First-principles data

compound	space group	system	method	remark	result
Co4RhIr	P4/mmm	-	DFT-r2SCAN	-	shear modulus 90.1 GPa; Young's modulus 239 GPa
LaCo3O6	Cmcm	-	DFT-HSE06	-	calculated band gap 4.1 eV
Ti4ON4(0 0 1) surface	I4/m	-	DFT-r2SCAN	-	surface energy 1.3 J/m²
alpha-mercuric sulfide	-	temperature: 300	Boltzmann equation in r²SCAN+rVV10	-	mean lattice thermal conductivity at 300 K by the Boltzmann equation in r2SCAN 1.15 W/(m K); lattice thermal conductivity in its worst direction at 300 K by the Boltzmann equation in r2SCAN 0.97 W/(m K); ratio of the best direction's lattice thermal conductivity to the worst's at 300 K by the Boltzmann equation in r2SCAN 1.54; mean width of the phonons, as a share of their frequency, at 300 K by the Boltzmann equation in r2SCAN 3.40 %; share of the lattice thermal conductivity that is tunnelling between modes at 300 K by the Boltzmann equation in r2SCAN 9.00 %
hafnium indium carbide	R-3m	spin-orbit: if heavy	Ziman's formula (on r²SCAN's electron-phonon coupling, with PBEsol's spin-orbit correction)	-	rise of the phonon-limited resistivity with temperature at 300 K in r2SCAN, with any correction for spin-orbit coupling 0.389 % per K
ScPd2Au	P4/mmm	-	r²SCAN+rVV10	-	magnetic moment 0.0 μB per atom
HoLuTcH6	F-43m	-	DFT-r2SCAN	4f moments left out; the magnetic order is undecided	largest atomic moment 0.12 μB; magnetisation 0.09 T; size of the spin polarisation at Fermi level 34 %; lead of parallel spins over the best other order 3.5 meV per magnetic atom
BiSbSe3	P2/m	-	r²SCAN+rVV10	-	calculated least direct gap 0.32 eV